Calculated properties

* Nb2Re2S7Te in Pm: r2SCAN+D3(BJ) atomic volume 19.2 Å^3/atom
* Li2ReO3 in R-3c: GGA-PBEsol (remark: not the ground state) formation energy per atom -1.68 eV/atom
* ReW2S4Se2 in Cm, monoclinic: r2SCAN+D3(BJ) smallest first-neighbour distance of sulfur 2.374 Å, maximum first-shell S–neighbour separation r_max 2.414 Å
* Rh8W3Mo in P-1, triclinic: HSE06 density of electronic states g(E) within roughly 0.4 eV on either side of the Fermi level 0.532 states/eV per atom
* Be5Cd3S4Se4 in P3m1, trigonal: r2SCAN+D4 computed direct band gap 1.219 eV
* TiSiO4 in Pmmm, -3% biaxial strain in the (001) plane: PET-OMat-S (machine-learned potential) strain energy Es 37.48 meV per atom, average in-plane stress (σxx + σyy)/2 (tensile > 0) -22.49 GPa
* Al2AgBa in R-3m, rhombohedral: HSE06 computed bandgap energy 0.00 eV
* Sn2S3Se, two-dimensional structure: GW (G0W0 from PBEsol) computed direct band gap 2.592 eV
* Al4CuYGe2 in R-3m, rhombohedral: r2SCAN+SOC formation energy per atom -0.43 eV/atom
* BiSn2Au4Sb in Cccm, orthorhombic: PET-MAD-S 1.6 (machine-learned potential) formation energy per atom 0.01 eV/atom
* V4MnIr5 in P4/mmm: r²SCAN formation energy per atom -0.54 eV/atom
* Sr10N4SeS3 in P1, triclinic: GGA-PBEsol vt (polycrystal) 2.463 km/s, θD from elastic constants 281.0 K